Calculated properties

α-quartz SiO₂ [P3₂21], complex of a Na interstitial and a Ga dopant on a Si site by HSE06 (remark: the host may rearrange around Ga_Si–Na_i(-2); Ga_Si–Na_i(-2) may not be converged; some electrons of Ga_Si–Na_i(-2) may be the host's own) -> spin magnetic moment in the -2 charge state 0 μB